DFT results

1. 2H-MoS2 [P63/mmc, No. 194], substitutional Gd impurity at the Mo site (Gd_Mo): r2SCAN+rVV10 with HSE06 band edges (remark: a charge may not be stable; this method missed its lab check) lowest stable charge -3 e
2. ferroelectric orthorhombic ZrO2, substitutional Pd impurity at the Zr site (Pd_Zr): r2SCAN with HSE06 band edges lowest stable charge -4 e
3. corundum-type Ga2O3, Cr in an interstitial position (Cr_i): r2SCAN with HSE06 band edges (remark: a lower state may be missing; a further charge may be stable) lowest stable charge 1 e
4. zinc-blende GeSi, substitutional Ni impurity at the Ge site (Ni_Ge): r2SCAN with HSE06 band edges (remark: a further charge may be stable; a charge may not be stable; this method missed its lab check) lowest stable charge -2 e
5. Si2ON2 [Cmc21], F on O's site: HSE06 hybrid DFT (remark: the carriers may be the host's own; a charge may not be stable; a further charge may be stable; this method missed its lab check) lowest stable charge -1 e
6. beta-Si3N4 [P63/m], interstitial P: DD-RSH-CAM (remark: a lower state may be missing; a further charge may be stable; this method missed its lab check) lowest stable charge -3 e